V5N6 in P63/mcm
functional: r2SCAN
mass per unit volume: 5.76 g/cc
ΔE vs. competing phases: 59 meV per atom
E<sub>coh</sub>: 5.91 eV atom⁻¹
total DOS at the Fermi energy: 0.25 per eV per atom

Hg<sub>2</sub>In<sub>8</sub>SnSe<sub>3</sub>S<sub>13</sub> in R3m, No. 160
functional: r²SCAN+rVV10
mass per unit volume: 5.42 g/cc
ΔE vs. competing phases: 11 meV per atom
E<sub>coh</sub>: 3.41 eV atom⁻¹

Cd<sub>3</sub>SnSF<sub>6</sub> in P1, No. 1
functional: r2SCAN
mass per unit volume: 5.65 g/cc
ΔE vs. competing phases: 58 meV per atom
E<sub>coh</sub>: 3.44 eV atom⁻¹

KAlSiTeSe3 in P1
functional: r²SCAN+rVV10
mass per unit volume: 3.57 g/cc
ΔE vs. competing phases: -9 meV per atom
E<sub>coh</sub>: 3.77 eV atom⁻¹

NaTeO<sub>3</sub> in P2<sub>1</sub>/c, No. 14
functional: r²SCAN+rVV10
mass per unit volume: 5.43 g/cc
ΔE vs. competing phases: 79 meV per atom
E<sub>coh</sub>: 3.83 eV atom⁻¹

cesium aluminum tungstate in Cmcm, No. 63
functional: r2SCAN
mass per unit volume: 6.12 g/cc
ΔE vs. competing phases: 54 meV per atom
E<sub>coh</sub>: 6.11 eV atom⁻¹

WBSe<sub>3</sub> in R3m, No. 160
functional: rev-vdW-DF2
mass per unit volume: 7.61 g/cc
ΔE vs. competing phases: 13 meV per atom

CsNb3O6 in P63/mcm
functional: r2SCAN
mass per unit volume: 4.89 g/cc
ΔE vs. competing phases: 59 meV per atom
E<sub>coh</sub>: 6.30 eV atom⁻¹

Nb2Sn2C in P63/mmc
functional: r2SCAN
mass per unit volume: 8.02 g/cc
E<sub>coh</sub>: 5.73 eV atom⁻¹
total DOS at the Fermi energy: 0.372 per eV per atom

NaMg<sub>4</sub>Ta<sub>4</sub>WRu<sub>2</sub> in P4/mmm, No. 123
functional: PBEsol
mass per unit volume: 9.00 g/cc
ΔE vs. competing phases: 45 meV per atom
total DOS at the Fermi energy: 0.59 per eV per atom

NaCrP (sodium chromium phosphide) in P4/nmm, No. 129
functional: r²SCAN+rVV10
mass per unit volume: 3.34 g/cc
ΔE vs. competing phases: -9 meV per atom
E<sub>coh</sub>: 3.29 eV atom⁻¹
total DOS at the Fermi energy: 0.54 per eV per atom

ordered Ga<sub>0.5</sub>Al<sub>0.5</sub>As in Pna2<sub>1</sub>, No. 33
functional: r2SCAN
mass per unit volume: 4.48 g/cc
ΔE vs. competing phases: 13 meV per atom
E<sub>coh</sub>: 3.57 eV atom⁻¹

Ba<sub>6</sub>Cd<sub>2</sub>As<sub>2</sub>S<sub>5</sub> in R-3m, No. 166
functional: r²SCAN+rVV10
mass per unit volume: 4.88 g/cc
ΔE vs. competing phases: 1 meV per atom
E<sub>coh</sub>: 4.40 eV atom⁻¹

shandite Co<sub>3</sub>Sn<sub>2</sub>S<sub>2</sub>
functional: r2SCAN
mass per unit volume: 7.36 g/cc
ΔE vs. competing phases: 20 meV per atom
E<sub>coh</sub>: 4.09 eV atom⁻¹
total DOS at the Fermi energy: 0.25 per eV per atom
expt.: density = 7.29 g/cm³ (rhombohedral, 123 K, calculated from X-ray cell)

HfNi4Cu in P63mc
functional: r2SCAN
mass per unit volume: 10.78 g/cc
ΔE vs. competing phases: 34 meV per atom
E<sub>coh</sub>: 5.12 eV atom⁻¹
total DOS at the Fermi energy: 0.77 per eV per atom

Ir3Zn2Al2 in I4/mmm
functional: r2SCAN
mass per unit volume: 13.45 g/cc
ΔE vs. competing phases: 18 meV per atom
E<sub>coh</sub>: 5.22 eV atom⁻¹
total DOS at the Fermi energy: 0.13 per eV per atom